Simulation summary

* rhombohedral AlN (aluminum nitride) (R-3m, No. 166): DFT-r2SCAN shear elastic modulus 81 GPa, Young modulus 208 GPa [expt.: AlN (P63mc): shear modulus 131 GPa, Young's modulus 330 GPa (commercial ceramic)]
* tetragonal Sr-Ce-Ni compound SrCe5Ni3 (P4/mmm, No. 123): DFT-r2SCAN crystal density 7.06 g/cm³, formation energy with respect to competing phases 241 meV per atom, cohesive energy of the solid 3.97 eV atom⁻¹, DOS at E_F 1.64 per eV per atom
* monoclinic Fe-Al compound Fe7Al8 (C2/m, No. 12): PBEsol+DMFT at 600 K with a fixed double counting share of the density of states projected onto magnetic ions at the poorer gap edge in dynamical mean-field theory (0 if there is no gap or a wide band sets it) 0.00 %
* orthorhombic MnFe4N5 (manganese iron nitride) (Imm2, No. 44): DFT-r2SCAN largest local moment 3.15 Bohr magnetons, saturation magnetisation μ_0M_s 0.00 T, spin polarization ratio at the Fermi energy (absolute value) 0.00 %, energy of the lowest non-ferromagnetic order relative to the ferromagnetic state -227.8 meV per magnetic atom